Relaxed structures from a DFT study of interstitial Cu at the Te core of the 30° Shockley partial in CdTe (F-43m)

They can include metastable forms and reference structures, such as a clean host or a free molecule. Learned potentials proposed many of the starting structures, and made any amorphous part.

The defect in the dipole's cell (Cd288CuTe288, charge +3), relaxed in r2SCAN:
577
Lattice="24.8616 -22.7179 1.0841 23.4425 22.7179 -1.3517 0 0 18.5481" pbc="T T T"
Cd 33.168 11.85 -0.655
Cd 17.096 11.757 -0.564
Te 17.131 14.612 -0.558
Te 27.873 7.08 -0.46
Cd 22.456 7.966 -0.457
Cd 30.531 8.048 -0.531
Te 22.463 10.812 -0.495
Te 30.51 10.879 -0.548
Cd 25.137 11.78 -0.492
Te 25.171 14.622 -0.463
Cd 19.822 15.547 -0.476
Cd 27.841 15.595 -0.501
Cd 27.947 4.25 -0.366
Te 19.891 18.396 -0.39
Te 27.911 18.435 -0.413
Cd 22.582 19.362 -0.372
Te 22.875 -0.497 -0.076
Te 30.88 -0.503 -0.143
Cd 25.533 0.465 -0.132
Cd 33.493 0.516 -0.141
Cu 17.622 0.431 0.032
Cd 23.04 -3.331 0.094
Cd 31.112 -3.339 0.1
Te 20.369 -4.263 0.206
Te 36.632 -4.209 0.196
Cd 20.446 -7.097 0.279
Cd 36.609 -7.092 0.306
Te 17.771 -8.029 0.463
Cd 12.404 -7.133 0.635
Cd 15.039 -3.358 0.596
Cd 39.341 -3.388 0.605
Te 12.394 -4.299 0.743
Te 9.728 -8.04 0.753
Te 47.608 -0.511 0.847
Cd 7.134 -3.301 0.872
Te 39.603 -0.511 0.914
Cd 12.609 0.534 0.886
Cd 44.956 0.457 0.915
Te 15.224 -0.55 0.99
Te 7.318 -0.462 1.01
Cd 4.648 0.493 1.079
Te 4.867 3.324 1.302
Cd 7.557 4.276 1.301
Cd 39.952 4.365 1.325
Te 12.974 3.316 1.361
Te 7.642 7.116 1.403
Te 39.925 7.17 1.413
Cd 10.332 8.046 1.472
Cd 37.241 0.752 1.563
Te 37.25 3.508 1.633
Cd 15.745 4.07 1.644
Cd 34.532 8.119 1.63
Cd 13.072 11.798 1.613
Te 15.739 6.943 1.689
Te 34.53 10.936 1.652
Te 31.893 7.113 1.783
Cd 18.414 7.939 1.798
Te 18.432 10.792 1.758
Te 26.492 10.854 1.825
Cd 21.114 11.75 1.819
Cd 29.16 11.819 1.773
Te 21.153 14.598 1.842
Te 29.177 14.655 1.812
Te 21.244 3.271 1.91
Cd 31.935 4.291 1.863
Te 23.84 7.062 1.865
Cd 26.512 8.019 1.855
Cd 23.831 15.563 1.857
Te 23.9 18.407 1.942
Cd 26.575 19.388 1.908
Te 29.306 3.293 1.957
Cd 23.914 4.229 1.958
Te 26.898 -0.499 2.182
Te 34.873 -0.502 2.191
Te 18.84 -0.446 2.177
Cd 21.505 0.452 2.229
Cd 29.544 0.471 2.166
Cd 24.397 -18.456 2.434
Te 24.411 -4.274 2.403
Te 32.502 -4.254 2.431
Cd 27.079 -3.331 2.377
Te 21.717 -19.432 2.515
Te 24.469 -15.621 2.529
Cd 27.149 -14.661 2.481
Te 27.178 -11.821 2.521
Cd 29.859 -10.879 2.515
Te 29.856 -8.033 2.487
Cd 24.48 -7.109 2.5
Cd 32.54 -7.111 2.527
Cd 35.196 -3.37 2.477
Cd 19.048 -3.249 2.512
Cd 19.178 -14.653 2.631
Te 35.236 -11.823 2.579
Cd 21.837 -10.886 2.587
Te 21.807 -8.054 2.574
Te 37.953 -8.052 2.641
Te 19.16 -11.832 2.687
Cd 40.652 -7.159 2.841
Cd 16.436 -7.118 2.809
Cd 13.772 -10.876 2.867
Te 13.761 -8.048 2.938
Te 16.414 -4.286 2.888
Te 40.709 -4.295 2.922
Cd 43.422 -3.375 3.013
Cd 8.398 -7.092 3.081
Cd 11.115 -3.306 3.083
Te 8.447 -4.256 3.183
Te 11.317 -0.465 3.23
Te 43.609 -0.527 3.225
Cd 40.995 0.504 3.239
Cd 8.646 0.508 3.339
Te 3.288 -0.487 3.372
Cd 0.628 0.471 3.441
Te 8.904 3.33 3.624
Te 41.185 3.309 3.627
Cd 11.606 4.26 3.675
Cd 38.583 8.092 3.747
Te 11.678 7.096 3.798
Te 35.894 7.204 3.939
Te 14.409 10.815 3.94
Cd 35.855 4.406 3.966
Cd 14.394 7.952 3.983
Cd 33.166 11.841 3.978
Te 17.131 3.175 4.079
Te 19.783 7.012 4.13
Cd 30.532 8.047 4.104
Te 22.463 10.818 4.141
Te 30.507 10.876 4.086
Cd 17.094 11.756 4.068
Cd 25.138 11.781 4.145
Te 17.129 14.611 4.078
Cd 27.834 15.592 4.134
Te 33.282 3.317 4.189
Cd 19.829 4.167 4.196
Te 27.874 7.082 4.173
Cd 22.466 7.974 4.177
Te 25.165 14.622 4.173
Cd 19.82 15.546 4.16
Te 19.887 18.396 4.246
Te 27.889 18.432 4.222
Te 25.299 3.289 4.28
Cd 27.956 4.253 4.266
Cd 22.578 19.363 4.267
Te 22.929 -0.507 4.505
Te 30.882 -0.504 4.504
Cd 25.575 0.47 4.489
Cd 33.497 0.513 4.502
Cd 17.704 0.449 4.615
Te 25.707 -19.415 4.75
Cd 28.387 -18.44 4.705
Te 28.437 -4.266 4.707
Cd 23.08 -3.336 4.725
Cd 31.114 -3.341 4.738
Cd 20.429 -18.453 4.844
Te 28.478 -15.602 4.798
Cd 31.161 -14.649 4.802
Te 31.207 -11.805 4.837
Cd 25.838 -10.885 4.843
Te 25.82 -8.045 4.823
Cd 28.498 -7.109 4.803
Te 20.418 -4.292 4.784
Te 36.63 -4.208 4.833
Te 20.471 -15.624 4.947
Cd 23.15 -14.667 4.855
Te 23.159 -11.832 4.904
Cd 33.895 -10.872 4.892
Te 33.915 -8.016 4.857
Cd 20.472 -7.126 4.898
Cd 36.607 -7.09 4.944
Cd 17.821 -10.948 5.022
Te 17.82 -8.125 5.054
Te 15.121 -11.807 5.17
Cd 39.341 -3.388 5.241
Cd 12.403 -7.154 5.265
Cd 15.082 -3.501 5.265
Te 9.724 -8.05 5.388
Te 12.396 -4.32 5.384
Cd 7.106 -3.3 5.503
Te 47.606 -0.511 5.49
Te 7.25 -0.459 5.613
Te 39.605 -0.511 5.552
Cd 12.439 0.537 5.623
Cd 44.954 0.455 5.556
Cd 4.589 0.502 5.696
Te 4.855 3.329 5.939
Cd 7.543 4.288 5.936
Te 15.055 -0.659 5.974
Te 12.98 3.297 6.008
Cd 39.953 4.363 5.963
Te 7.637 7.125 6.038
Te 39.926 7.168 6.054
Cd 10.332 8.042 6.115
Cd 37.244 0.752 6.204
Cd 13.072 11.794 6.247
Te 37.25 3.508 6.273
Cd 15.736 4.12 6.344
Te 15.73 6.978 6.329
Cd 34.527 8.106 6.268
Te 34.518 10.923 6.289
Te 31.887 7.108 6.421
Cd 18.416 7.95 6.433
Te 18.432 10.801 6.393
Cd 29.161 11.811 6.41
Te 29.165 14.646 6.447
Te 21.267 3.28 6.536
Cd 31.932 4.286 6.501
Te 23.848 7.07 6.5
Cd 26.521 8.02 6.491
Te 26.493 10.854 6.462
Cd 21.115 11.756 6.456
Te 21.153 14.603 6.479
Cd 23.832 15.567 6.495
Te 29.302 3.291 6.594
Cd 23.942 4.24 6.584
Te 23.898 18.41 6.581
Cd 26.571 19.394 6.55
Te 26.886 -0.494 6.835
Te 34.875 -0.502 6.834
Cd 21.693 0.489 6.83
Cd 29.536 0.469 6.811
Te 19.068 -0.566 6.875
Cd 27.082 -3.326 7.019
Cd 24.391 -18.453 7.075
Cd 27.145 -14.658 7.121
Te 29.855 -8.031 7.129
Cd 24.48 -7.111 7.145
Te 24.413 -4.273 7.053
Te 32.501 -4.251 7.073
Cd 19.14 -3.401 7.134
Cd 35.197 -3.37 7.117
Te 21.714 -19.433 7.157
Te 24.466 -15.618 7.171
Te 27.175 -11.818 7.162
Te 35.236 -11.827 7.217
Cd 21.831 -10.884 7.229
Cd 29.857 -10.877 7.155
Te 21.804 -8.049 7.223
Cd 32.539 -7.108 7.167
Cd 19.178 -14.651 7.281
Te 37.953 -8.055 7.277
Te 19.155 -11.829 7.353
Cd 16.47 -7.336 7.402
Te 16.546 -4.51 7.42
Cd 13.759 -10.904 7.502
Cd 40.651 -7.16 7.477
Te 13.751 -8.078 7.571
Te 40.707 -4.296 7.558
Cd 8.385 -7.114 7.714
Cd 11.071 -3.354 7.706
Cd 43.421 -3.376 7.651
Te 8.408 -4.28 7.809
Te 11.061 -0.502 7.843
Te 43.607 -0.528 7.866
Cd 40.995 0.505 7.879
Te 3.293 -0.482 8.024
Cd 8.441 0.56 7.972
Cd 0.63 0.469 8.085
Te 41.184 3.31 8.268
Te 8.893 3.35 8.262
Cd 11.619 4.248 8.324
Te 11.677 7.083 8.442
Cd 38.584 8.094 8.386
Cd 35.854 4.407 8.606
Te 35.895 7.205 8.578
Cd 14.388 7.963 8.635
Te 14.408 10.821 8.581
Cd 33.171 11.85 8.618
Te 17.212 3.245 8.699
Cd 30.535 8.05 8.744
Te 30.512 10.88 8.724
Cd 17.095 11.759 8.706
Te 17.129 14.614 8.715
Te 15.091 -0.677 8.782
Te 33.28 3.318 8.828
Cd 19.902 4.223 8.836
Te 19.805 7.054 8.764
Te 27.877 7.084 8.812
Cd 22.491 7.998 8.815
Te 22.471 10.836 8.779
Cd 25.148 11.79 8.784
Te 25.168 14.629 8.811
Cd 19.821 15.548 8.798
Cd 27.837 15.594 8.774
Te 25.297 3.291 8.921
Cd 27.955 4.255 8.905
Te 19.888 18.397 8.885
Te 27.89 18.433 8.86
Cd 22.578 19.364 8.907
Te 30.876 -0.502 9.149
Cd 17.72 0.492 9.103
Cd 33.492 0.514 9.142
Te 22.914 -0.497 9.194
Cd 25.568 0.473 9.154
Cd 28.382 -18.437 9.346
Te 25.704 -19.415 9.388
Te 28.477 -15.6 9.437
Cd 31.16 -14.65 9.444
Cd 28.495 -7.106 9.444
Te 28.433 -4.262 9.352
Cd 23.09 -3.329 9.374
Cd 31.112 -3.338 9.379
Cd 20.428 -18.451 9.486
Cd 23.148 -14.66 9.497
Te 23.156 -11.824 9.549
Te 31.208 -11.806 9.475
Cd 25.835 -10.881 9.484
Cd 33.896 -10.872 9.529
Te 25.817 -8.041 9.469
Te 33.916 -8.016 9.493
Te 20.429 -4.296 9.486
Te 36.631 -4.211 9.471
Te 20.471 -15.622 9.595
Cd 20.469 -7.133 9.553
Cd 36.61 -7.094 9.582
Cd 15.103 -3.5 9.598
Cd 17.818 -10.929 9.695
Te 15.121 -11.805 9.81
Te 17.808 -8.102 9.753
Cd 12.41 -7.131 9.898
Cd 39.342 -3.389 9.879
Te 9.734 -8.039 10.02
Te 12.424 -4.29 9.987
Cd 12.518 0.551 10
Cd 7.11 -3.309 10.143
Te 47.608 -0.51 10.134
Te 39.605 -0.511 10.191
Cd 44.955 0.455 10.195
Te 7.232 -0.469 10.299
Cd 4.578 0.505 10.367
Te 4.856 3.331 10.576
Te 13.057 3.259 10.621
Cd 7.546 4.288 10.587
Cd 39.953 4.368 10.603
Te 7.637 7.125 10.68
Te 39.926 7.173 10.694
Cd 37.245 0.754 10.842
Cd 10.331 8.044 10.755
Te 37.251 3.511 10.912
Cd 34.531 8.12 10.905
Te 34.529 10.938 10.927
Cd 13.074 11.793 10.893
Cd 15.806 4.125 10.991
Te 15.743 6.981 10.967
Te 18.435 10.81 11.032
Cd 29.167 11.821 11.048
Cd 31.93 4.29 11.139
Te 23.85 7.067 11.139
Te 31.892 7.113 11.06
Cd 18.426 7.959 11.076
Cd 26.522 8.022 11.131
Te 26.499 10.857 11.1
Cd 21.119 11.761 11.096
Te 21.154 14.608 11.118
Te 29.183 14.657 11.083
Cd 23.834 15.568 11.135
Te 21.259 3.285 11.184
Te 29.299 3.294 11.234
Cd 23.939 4.234 11.229
Te 23.902 18.411 11.22
Cd 26.577 19.389 11.192
Te 18.858 -0.519 11.5
Te 26.874 -0.493 11.494
Te 34.876 -0.501 11.47
Cd 21.526 0.472 11.464
Cd 29.527 0.472 11.456
Cd 24.391 -18.453 11.714
Te 24.405 -4.264 11.71
Te 32.503 -4.251 11.71
Cd 27.079 -3.325 11.666
Te 21.714 -19.434 11.796
Te 24.467 -15.618 11.808
Cd 27.146 -14.658 11.761
Te 27.177 -11.819 11.799
Cd 29.857 -10.876 11.792
Te 29.857 -8.031 11.765
Cd 24.474 -7.103 11.789
Cd 32.54 -7.108 11.803
Cd 19.056 -3.357 11.774
Cd 35.198 -3.369 11.753
Cd 19.177 -14.642 11.927
Te 35.238 -11.827 11.854
Cd 21.832 -10.873 11.876
Te 37.955 -8.057 11.916
Te 21.797 -8.038 11.885
Te 19.157 -11.819 12.012
Cd 16.423 -7.102 12.025
Te 16.376 -4.256 12.006
Cd 13.771 -10.873 12.136
Cd 40.653 -7.161 12.117
Te 13.756 -8.043 12.205
Te 40.709 -4.297 12.196
Cd 8.404 -7.092 12.348
Cd 43.422 -3.377 12.291
Cd 11.121 -3.301 12.333
Te 8.457 -4.255 12.437
Te 11.318 -0.457 12.39
Te 43.609 -0.529 12.504
Cd 40.997 0.506 12.516
Cd 8.641 0.511 12.561
Te 3.288 -0.488 12.683
Cd 0.628 0.469 12.732
Te 8.93 3.328 12.884
Te 41.186 3.312 12.905
Cd 11.648 4.225 12.934
Cd 38.587 8.115 13.023
Te 11.691 7.069 13.062
Cd 35.855 4.417 13.241
Te 35.899 7.217 13.214
Te 14.412 10.808 13.222
Cd 14.4 7.944 13.286
Cd 17.095 11.756 13.349
Cd 33.167 11.845 13.255
Te 17.202 3.251 13.378
Te 19.805 7.06 13.408
Cd 30.529 8.046 13.381
Te 22.475 10.839 13.416
Te 30.509 10.877 13.362
Cd 25.152 11.794 13.42
Te 17.13 14.611 13.354
Te 25.178 14.634 13.448
Cd 19.821 15.547 13.438
Cd 27.849 15.601 13.409
Te 33.283 3.322 13.464
Cd 19.885 4.229 13.482
Cd 27.944 4.246 13.545
Te 27.871 7.077 13.452
Cd 22.491 8 13.453
Te 19.89 18.396 13.524
Te 27.917 18.44 13.494
Cd 22.582 19.361 13.547
Te 25.283 3.285 13.566
Te 22.812 -0.487 13.824
Te 30.88 -0.502 13.783
Cd 25.487 0.46 13.783
Cd 33.495 0.518 13.777
Cd 17.719 0.502 13.87
Te 25.707 -19.416 14.024
Cd 28.386 -18.441 13.985
Te 28.436 -4.265 13.991
Cd 23.037 -3.319 14.01
Cd 31.114 -3.339 14.017
Cd 20.429 -18.449 14.125
Te 28.479 -15.603 14.074
Cd 23.151 -14.662 14.135
Cd 31.16 -14.648 14.083
Te 31.21 -11.805 14.111
Cd 25.839 -10.883 14.122
Te 25.82 -8.043 14.105
Te 33.918 -8.015 14.129
Cd 28.498 -7.108 14.081
Te 20.358 -4.248 14.123
Te 36.632 -4.209 14.106
Te 20.473 -15.62 14.235
Te 23.161 -11.827 14.187
Cd 33.896 -10.871 14.165
Cd 20.439 -7.09 14.195
Cd 36.61 -7.091 14.218
Cd 17.797 -10.844 14.315
Te 15.057 -0.593 14.261
Te 15.12 -11.782 14.447
Te 17.758 -8.007 14.355
Cd 15.059 -3.451 14.399
Cd 12.397 -7.141 14.537
Cd 39.342 -3.388 14.515
Te 12.392 -4.306 14.636
Te 9.723 -8.045 14.66
Cd 7.14 -3.295 14.772
Te 39.603 -0.511 14.825
Te 47.608 -0.514 14.778
Cd 44.956 0.452 14.835
Cd 12.477 0.583 14.783
Te 7.33 -0.456 14.893
Cd 4.657 0.493 14.982
Te 4.874 3.325 15.206
Cd 7.564 4.276 15.204
Cd 39.955 4.375 15.237
Te 13.028 3.317 15.283
Te 7.646 7.115 15.308
Te 39.926 7.181 15.327
Cd 10.34 8.037 15.374
Cd 37.246 0.76 15.475
Te 37.253 3.516 15.545
Cd 34.53 8.123 15.542
Cd 13.073 11.794 15.525
Te 15.742 6.952 15.62
Te 34.528 10.941 15.565
Cd 15.816 4.083 15.719
Te 31.892 7.114 15.696
Cd 18.416 7.947 15.726
Te 18.435 10.8 15.673
Te 26.496 10.856 15.738
Cd 21.118 11.756 15.735
Cd 29.164 11.819 15.686
Te 29.18 14.655 15.723
Te 21.244 3.298 15.835
Cd 31.929 4.29 15.775
Te 23.845 7.068 15.78
Cd 26.518 8.021 15.769
Te 21.159 14.604 15.755
Cd 23.838 15.568 15.771
Cd 26.593 19.393 15.824
Te 29.298 3.292 15.871
Cd 23.927 4.236 15.875
Te 23.915 18.411 15.856
Te 26.86 -0.495 16.1
Te 34.88 -0.5 16.104
Cd 29.514 0.469 16.079
Cd 21.559 0.506 16.174
Te 24.388 -4.264 16.326
Te 32.507 -4.252 16.345
Cd 27.062 -3.326 16.294
Te 21.719 -19.438 16.43
Cd 24.396 -18.458 16.352
Te 24.472 -15.623 16.443
Cd 27.15 -14.662 16.399
Te 27.182 -11.823 16.435
Cd 29.862 -10.879 16.43
Te 29.861 -8.034 16.401
Cd 24.466 -7.102 16.416
Cd 32.543 -7.109 16.44
Cd 35.201 -3.368 16.389
Cd 19.044 -3.276 16.445
Te 18.835 -0.431 16.368
Te 35.239 -11.831 16.484
Cd 21.826 -10.866 16.504
Te 21.787 -8.032 16.503
Cd 19.17 -14.614 16.552
Te 19.142 -11.789 16.62
Te 37.954 -8.056 16.552
Cd 16.429 -7.104 16.705
Cd 13.768 -10.863 16.777
Te 13.755 -8.034 16.847
Cd 40.652 -7.161 16.754
Te 16.383 -4.255 16.762
Te 40.707 -4.297 16.833
Cd 43.421 -3.377 16.927
Cd 15.772 -0.42 16.866
Cd 8.4 -7.093 16.991
Cd 11.115 -3.312 16.983
Te 8.447 -4.257 17.083
Te 11.285 -0.469 17.12
Te 43.603 -0.529 17.14
Cd 40.992 0.507 17.15
Cd 8.621 0.513 17.237
Te 3.327 -0.483 17.297
Cd 0.66 0.465 17.36
Te 8.909 3.333 17.525
Te 41.184 3.312 17.537
Cd 11.612 4.263 17.575
Te 11.682 7.1 17.704
Cd 38.586 8.11 17.659
Te 35.899 7.214 17.849
Cd 35.856 4.415 17.877
Cd 14.398 7.958 17.915
Te 14.41 10.819 17.856
Te 17.175 2.986 18.023
Te 19.778 6.992 18.044
Te 33.283 3.321 18.099
Cd 19.782 4.138 18.132
Te 25.289 3.288 18.203
Cd 28.399 -18.447 18.616
Te 28.436 -4.266 18.613
Te 25.718 -19.418 18.66
Te 28.485 -15.608 18.71
Cd 31.169 -14.657 18.714
Te 31.212 -11.812 18.748
Te 25.821 -8.045 18.728
Cd 28.497 -7.108 18.712
Cd 20.429 -18.451 18.753
Te 20.472 -15.621 18.849
Cd 23.151 -14.665 18.765
Te 23.161 -11.83 18.808
Cd 25.839 -10.884 18.752
Cd 33.899 -10.876 18.798
Te 33.918 -8.019 18.766
Cd 17.801 -10.861 18.952
Te 15.121 -11.787 19.081
